compound, case, theory, remark, mean absolute ¹¹⁵In NQCC (C_Q) for 45 sites occupied by In [MHz], smallest absolute ¹¹⁵In quadrupole coupling constant C_Q among 45 sites where the atom is In [MHz], maximum magnitude of the ¹¹⁵In quadrupolar coupling constant C_Q over 45 In sites [MHz], "¹¹⁵In NQCC (C_Q) magnitude scatter (1σ, N = 45 In sites) [MHz]", average absolute ¹¹⁵In quadrupole coupling constant C_Q for the 10 sites where In is bonded to 3 O [MHz], average absolute ¹¹⁵In quadrupole coupling constant C_Q for the 22 sites where In is bonded to 4 O [MHz]
amorphous phase of In-Ga-Zn-O with 3:2:1 cation stoichiometry, metal with a share of the trapped electrons at interstitial H (charge -1; with two electrons trapped on metals), HSE06 on r2SCAN geometries, "such values missed their lab check, which had only other elements; a learned potential made the glass; most sites may ionize in a larger cell; some sites include a lasting rearrangement of the glass; most sites are probably less stable than at charge +1", 267, 103, 475, 88, 303, 280